Relaxed structures from a DFT study of N on O's site next to N on O's site in Y2O3 (Ia-3)

They can include metastable forms, forms that only their symmetry keeps from distorting, and reference structures, such as a clean host or a free molecule. Many lattices were held, and may come from another functional. Learned potentials proposed many of the starting structures, and made any amorphous part.

A supercell with the defect (2 N, 46 O and 32 Y atoms, charge +2, net moment 2 μB), relaxed in r2SCAN:
80
Lattice="0 10.6089 0 0 0 -10.6089 -10.6089 0 0" pbc="T T T"
Y -0.068 0.064 -10.518
Y -10.542 5.241 -10.518
Y -2.726 7.698 -10.506
Y -7.883 8.215 -10.508
O -6.809 1.371 -9.559
O -3.8 3.934 -9.558
O -9.068 6.637 -9.491
O -1.542 9.276 -9.491
O -1.068 1.523 -9.23
O -9.541 3.781 -9.23
O -1.384 6.354 -9.155
O -4.276 6.811 -9.217
O -6.334 9.103 -9.218
O -9.225 9.56 -9.156
O -3.94 1.051 -9.133
O -6.669 4.253 -9.134
Y -5.305 2.652 -8.297
Y 0 7.957 -8.292
Y -7.617 0.002 -7.954
Y -2.992 5.303 -7.953
Y -2.348 0.021 -7.929
Y -8.262 5.284 -7.929
Y -0.001 2.652 -7.612
Y -5.305 7.957 -7.591
O -9.236 1.047 -6.815
O -1.374 4.258 -6.815
O -6.673 6.349 -6.786
O -3.937 9.565 -6.785
O -6.348 1.493 -6.684
O -4.262 3.811 -6.684
O -9.572 6.804 -6.658
O -1.037 9.109 -6.658
O -1.49 1.386 -6.354
O -9.12 3.919 -6.353
O -3.803 6.679 -6.34
O -6.806 9.235 -6.342
Y -5.3 0.005 -5.314
Y -0.009 0.048 -5.333
Y -7.945 2.333 -5.333
Y -2.664 2.972 -5.333
Y -10.6 5.257 -5.333
Y -5.309 5.3 -5.314
Y -7.917 7.599 -5.316
Y -2.692 8.315 -5.316
O -3.811 1.376 -4.262
O -6.798 3.929 -4.263
O -1.521 6.659 -4.21
O -9.087 9.255 -4.211
O -9.544 1.525 -3.941
O -1.065 3.78 -3.942
O -9.222 6.32 -3.853
O -6.334 6.788 -3.914
O -4.275 9.126 -3.914
O -1.388 9.594 -3.853
O -6.672 1.058 -3.814
O -3.938 4.246 -3.814
Y 0 7.957 -3.303
Y -5.304 2.652 -3
Y -3 0.01 -2.65
Y -8.224 0.088 -2.728
Y -2.385 5.217 -2.728
Y -7.609 5.294 -2.651
Y -0.001 2.652 -2.318
Y -5.304 7.957 -2.301
O -1.382 1.069 -1.478
O -9.228 4.235 -1.478
O -3.792 6.4 -1.471
O -6.817 9.513 -1.472
O -4.273 1.503 -1.381
O -6.337 3.802 -1.381
O -9.119 1.273 -1.056
O -1.491 4.031 -1.056
O -6.752 6.659 -1.031
N -0.424 7.479 -1.033
N -10.186 8.434 -1.033
O -3.858 9.254 -1.03
Y -5.332 0.022 -0.001
Y -2.679 2.335 -0.006
Y -7.931 2.969 -0.007
Y -5.277 5.283 -0.001

A supercell with the defect (2 N, 46 O and 32 Y atoms, charge +2, net moment 2 μB), relaxed in HSE06:
80
Lattice="0 10.6089 0 0 0 -10.6089 -10.6089 0 0" pbc="T T T"
Y -5.332 0.023 -10.607
Y -5.278 5.282 -10.607
Y -0.071 0.065 -10.516
Y -10.538 5.24 -10.516
Y -2.729 7.696 -10.505
Y -7.881 8.218 -10.505
O -6.805 1.372 -9.556
O -3.804 3.933 -9.556
O -9.067 6.637 -9.491
O -1.543 9.276 -9.491
O -1.067 1.521 -9.229
O -9.542 3.784 -9.229
O -1.384 6.355 -9.158
O -4.273 6.809 -9.216
O -6.336 9.104 -9.216
O -9.225 9.558 -9.158
O -3.94 1.052 -9.134
O -6.67 4.252 -9.134
Y -5.305 2.652 -8.298
Y 0 7.957 -8.295
Y -7.615 0.003 -7.952
Y -2.994 5.302 -7.952
Y -2.345 0.018 -7.928
Y -8.264 5.286 -7.929
Y 0 2.652 -7.609
Y -5.305 7.957 -7.587
O -9.235 1.05 -6.812
O -1.375 4.255 -6.812
O -6.674 6.35 -6.781
O -3.935 9.564 -6.782
O -6.351 1.493 -6.683
O -4.259 3.812 -6.683
O -9.57 6.801 -6.661
O -1.039 9.113 -6.661
O -1.487 1.385 -6.355
O -9.122 3.92 -6.356
O -3.808 6.679 -6.343
O -6.802 9.234 -6.343
Y -5.3 0.005 -5.313
Y -0.011 0.049 -5.335
Y -7.946 2.333 -5.333
Y -2.664 2.972 -5.334
Y -10.599 5.256 -5.335
Y -5.309 5.299 -5.313
Y -7.916 7.596 -5.316
Y -2.693 8.317 -5.317
O -3.815 1.376 -4.259
O -6.794 3.929 -4.259
O -1.519 6.657 -4.207
O -9.091 9.257 -4.207
O -9.543 1.525 -3.942
O -1.067 3.779 -3.942
O -9.22 6.323 -3.86
O -6.336 6.786 -3.913
O -4.273 9.128 -3.913
O -1.389 9.59 -3.86
O -6.672 1.062 -3.815
O -3.937 4.243 -3.815
Y 0 7.957 -3.31
Y -5.304 2.652 -3.001
Y -3.004 0.009 -2.65
Y -8.225 0.096 -2.732
Y -2.385 5.21 -2.732
Y -7.606 5.295 -2.65
Y -0.001 2.652 -2.313
Y -5.305 7.957 -2.298
O -1.383 1.069 -1.473
O -9.226 4.235 -1.473
O -3.783 6.399 -1.469
O -6.826 9.515 -1.469
O -4.27 1.499 -1.38
O -6.34 3.805 -1.38
O -9.125 1.277 -1.059
O -1.484 4.027 -1.06
O -6.743 6.661 -1.031
N -0.42 7.482 -1.042
N -10.19 8.431 -1.042
O -3.866 9.252 -1.032
Y -2.679 2.331 -0.004
Y -7.93 2.973 -0.004

A supercell with the defect (2 N, 46 O and 32 Y atoms, charge +2, net moment 2 μB), relaxed in PBEsol:
80
Lattice="0 10.6089 0 0 0 -10.6089 -10.6089 0 0" pbc="T T T"
Y -0.067 0.067 -10.518
Y -10.542 5.238 -10.518
Y -2.73 7.693 -10.504
Y -7.879 8.221 -10.504
O -6.801 1.372 -9.557
O -3.808 3.932 -9.557
O -9.074 6.64 -9.49
O -1.535 9.273 -9.49
O -1.069 1.516 -9.228
O -9.539 3.789 -9.228
O -1.387 6.355 -9.158
O -4.275 6.805 -9.215
O -6.335 9.108 -9.215
O -9.223 9.558 -9.158
O -3.937 1.053 -9.14
O -6.672 4.251 -9.14
Y -5.305 2.652 -8.303
Y 0 7.957 -8.3
Y -7.611 0.004 -7.953
Y -2.999 5.301 -7.953
Y -2.34 0.018 -7.93
Y -8.269 5.286 -7.93
Y 0 2.652 -7.607
Y -5.305 7.957 -7.583
O -9.232 1.051 -6.808
O -1.377 4.254 -6.809
O -6.677 6.351 -6.78
O -3.933 9.563 -6.78
O -6.351 1.489 -6.686
O -4.259 3.816 -6.686
O -9.57 6.797 -6.663
O -1.04 9.117 -6.663
O -1.482 1.386 -6.356
O -9.128 3.919 -6.357
O -3.811 6.681 -6.343
O -6.798 9.233 -6.343
Y -5.299 0.005 -5.315
Y -0.009 0.045 -5.333
Y -7.946 2.33 -5.335
Y -2.663 2.975 -5.335
Y -10.6 5.26 -5.333
Y -5.311 5.3 -5.315
Y -7.92 7.594 -5.315
Y -2.69 8.32 -5.316
O -3.82 1.377 -4.26
O -6.79 3.927 -4.261
O -1.514 6.659 -4.205
O -9.095 9.254 -4.205
O -9.541 1.521 -3.942
O -1.069 3.784 -3.942
O -9.219 6.324 -3.859
O -6.338 6.783 -3.914
O -4.271 9.131 -3.914
O -1.39 9.589 -3.859
O -6.675 1.063 -3.822
O -3.934 4.242 -3.822
Y 0 7.957 -3.291
Y -5.304 2.652 -3.006
Y -3.006 0.01 -2.652
Y -8.224 0.093 -2.733
Y -2.385 5.213 -2.733
Y -7.603 5.294 -2.652
Y -0.001 2.653 -2.313
Y -5.305 7.957 -2.297
O -1.385 1.074 -1.472
O -9.225 4.23 -1.473
O -3.793 6.402 -1.466
O -6.816 9.512 -1.467
O -4.27 1.496 -1.384
O -6.34 3.809 -1.384
O -9.124 1.276 -1.062
O -1.485 4.028 -1.062
O -6.748 6.661 -1.034
N -0.416 7.473 -1.017
N -10.194 8.441 -1.017
O -3.862 9.252 -1.034
Y -5.33 0.022 -0.001
Y -2.68 2.329 -0.006
Y -7.93 2.975 -0.007
Y -5.28 5.282 -0.001

A supercell with the defect (2 N, 46 O and 32 Y atoms, charge +2, net moment 2 μB), relaxed in RPBE:
80
Lattice="0 10.6089 0 0 0 -10.6089 -10.6089 0 0" pbc="T T T"
Y -0.067 0.066 -10.52
Y -10.543 5.238 -10.52
Y -2.727 7.696 -10.508
Y -7.883 8.217 -10.509
O -6.814 1.368 -9.563
O -3.795 3.937 -9.563
O -9.061 6.634 -9.493
O -1.549 9.279 -9.494
O -1.063 1.531 -9.235
O -9.546 3.773 -9.235
O -4.282 6.816 -9.221
O -6.328 9.098 -9.221
O -3.942 1.047 -9.129
O -6.668 4.257 -9.129
O -1.382 6.35 -9.15
O -9.227 9.564 -9.15
Y -5.305 2.652 -8.298
Y 0 7.957 -8.292
Y -7.618 0.002 -7.954
Y -2.992 5.303 -7.954
Y -2.348 0.021 -7.929
Y -8.261 5.283 -7.93
Y 0 2.652 -7.611
Y -5.305 7.957 -7.59
O -9.237 1.042 -6.821
O -1.372 4.263 -6.821
O -6.671 6.344 -6.792
O -3.938 9.569 -6.792
O -6.345 1.5 -6.681
O -4.265 3.804 -6.681
O -9.578 6.811 -6.655
O -1.032 9.103 -6.655
O -1.494 1.383 -6.349
O -9.116 3.922 -6.349
O -3.796 6.676 -6.336
O -6.813 9.238 -6.337
Y -5.3 0.004 -5.314
Y -0.009 0.046 -5.332
Y -7.945 2.332 -5.332
Y -2.664 2.973 -5.332
Y -10.6 5.259 -5.333
Y -5.309 5.3 -5.314
Y -7.919 7.598 -5.315
Y -2.691 8.315 -5.315
O -3.808 1.374 -4.267
O -6.802 3.931 -4.267
O -1.525 6.66 -4.21
O -9.084 9.254 -4.21
O -9.548 1.53 -3.943
O -1.061 3.775 -3.944
O -6.33 6.795 -3.917
O -4.279 9.119 -3.917
O -6.671 1.052 -3.805
O -3.939 4.253 -3.805
O -9.224 6.313 -3.844
O -1.385 9.6 -3.844
Y 0 7.957 -3.296
Y -5.304 2.652 -3
Y -2.999 0.01 -2.651
Y -8.227 0.084 -2.725
Y -2.383 5.221 -2.725
Y -7.61 5.294 -2.651
Y -0.001 2.652 -2.32
Y -5.305 7.957 -2.302
O -1.378 1.067 -1.486
O -9.231 4.238 -1.487
O -3.793 6.401 -1.477
O -6.816 9.513 -1.477
O -4.276 1.509 -1.379
O -6.334 3.796 -1.379
O -1.497 4.036 -1.05
O -9.112 1.268 -1.05
O -6.761 6.655 -1.029
N -0.424 7.474 -1.031
N -10.186 8.439 -1.032
O -3.849 9.258 -1.029
Y -5.331 0.022 -0.003
Y -2.678 2.337 -0.009
Y -7.932 2.967 -0.009
Y -5.279 5.282 -0.003
